First-principles data

r2SCAN+DMFT at 600 K with a fixed double counting, paramagnetic, from the conductivity under 0.5 eV predicts that Mn<sub>5</sub>GeSi<sub>2</sub> (space group Amm2) has a plasma energy of the conductivity under 0.5 eV by DMFT of 3.61 eV.
r2SCAN, with a whole hole gives anti-Ruddlesden–Popper Ca<sub>4</sub>Bi<sub>2</sub>O (element: O, hole: whole) a first inflection of the O K edge with a whole hole of 531.5 eV, a first peak of the O K edge with a whole hole of 532.0 eV, a cross-section at the first peak of the O K edge with a whole hole of 1.231 Mb and a tallest peak of the O K edge with a whole hole of 532.0 eV.
r2SCAN gives YPt4Ga6 (space group P-6m2) a formation energy of -0.81 eV/atom.
r2SCAN predicts that Li<sub>8</sub>Mg (space group R-3) has a formation energy of -0.01 eV/atom.
r2SCAN predicts that the (110) surface of Cu3PSe3S (space group Cm) has a surface energy of 0.34 J/m2.
HSE06 predicts that Cd<sub>3</sub>Te<sub>2</sub>Se (space group Cc) has a calculated least direct gap of 1.46 eV and a calculated band gap with spin-orbit coupling of 1.22 eV.
PBEsol predicts that Mg3NiO4 (space group Pm-3m) (temperature: 300, grain: 20) has a share of the heat-carrying phonons' scattering that is by four-phonon collisions at 300 K by the Boltzmann equation in PBEsol of 8.1 % and a free path beyond which half of the heat is carried at 300 K by the Boltzmann equation in PBEsol of 148.7 nm.
r2SCAN gives antiperovskite Y<sub>3</sub>AlC a formation energy of -0.53 eV/atom.
r2SCAN+DMFT at 600 K with a fixed double counting predicts that Tc<sub>4</sub>FeAl<sub>5</sub> (space group Pmmm) has a resistivity's change with a tenth of the assumed scattering rate of 63 %.
r2SCAN predicts that a CrPt<sub>5</sub>(111) slab (space group Cmmm) has a work function of 4.92 eV.
r2SCAN predicts that RuRhGa<sub>2</sub> (space group Fm-3m) has a shear modulus of 107 GPa and a Young's modulus of 277 GPa.
a photodiode's simulation (drift-diffusion, with HSE06's gap and AMSET on r2SCAN's bands) predicts that Li<sub>3</sub>BiO<sub>4</sub> (space group Pmn2<sub>1</sub>) has a photodiode bandwidth of 2.46 GHz, a bandwidth-efficiency product of 2.46 GHz, a saturation current density of 96.8 A/cm² and a quantum efficiency at 248 nm of 100 %.
HSE06 gives Cs<sub>2</sub>SmF<sub>5</sub> (space group Pnma) (remark: 4f levels left out) a calculated least direct gap of 8.69 eV.
linear response in r2SCAN gives LaAgIn<sub>5</sub> (space group P4/mmm) an electron-phonon coupling λ in r2SCAN, with any correction for spin-orbit coupling of 0.58.
B3LYP gives low-cristobalite gallium(III) phosphate a net magnetic moment of 0.00 μB/atom.
the Boltzmann equation for a metal (r2SCAN, scaled by Ziman's formula, with PBEsol's spin-orbit correction) predicts that MgAg6Sn (space group P4/mmm) has a phonon-limited resistivity at 77 K by Ziman's formula in r2SCAN, with any correction for spin-orbit coupling of 1.79 μΩ cm.
Ziman's formula (on r2SCAN's electron-phonon coupling, with PBEsol's spin-orbit correction) predicts that beta-tungsten monoboride has a rise of the phonon-limited resistivity with temperature at 300 K in r2SCAN, with any correction for spin-orbit coupling of 0.403 % per K.
r2SCAN gives W<sub>3</sub>Al (space group Pm-3n) a formation energy of -0.08 eV/atom.
r2SCAN+rVV10 gives MgV8O20 (space group P-1) a shear modulus of 43 GPa and a Young's modulus of 110 GPa.
r2SCAN predicts that CsHgTl<sub>4</sub> (space group Pmma) has a density of 9.06 g/cm³, an energy above competing phases of 29 meV/atom, a cohesive energy of 1.68 eV/atom and a states at Fermi level of 0.48 per eV per atom.
Boltzmann equation in r2SCAN predicts that Y<sub>2</sub>O<sub>2</sub>(O<sub>2</sub>) (space group C2/m) has a share of the lattice thermal conductivity that is tunnelling between modes at 300 K by the Boltzmann equation in r2SCAN of 1.12 %, a ratio of the best direction's lattice thermal conductivity to the worst's at 300 K by the Boltzmann equation in r2SCAN of 1.21, a lattice thermal conductivity in its worst direction at 300 K by the Boltzmann equation in r2SCAN of 15.49 W/(m K), a mean width of the phonons, as a share of their frequency, at 300 K by the Boltzmann equation in r2SCAN of 1.23 % and a mean lattice thermal conductivity in r2SCAN at 300 K of 17.51 W/(m K).
r2SCAN gives NaNbO<sub>2</sub> (space group P6<sub>3</sub>/mmc) a density of 5.64 g/cm³, an energy above competing phases of -88 meV/atom and a cohesive energy of 5.76 eV/atom.
HSE06 predicts that Hf2ZrN4 (space group Pnma) has a calculated least direct gap of 2.00 eV.
r2SCAN predicts that mawsonite Cu<sub>6</sub>Fe<sub>2</sub>SnS<sub>8</sub> has a shear modulus of 32 GPa and a Young's modulus of 85 GPa.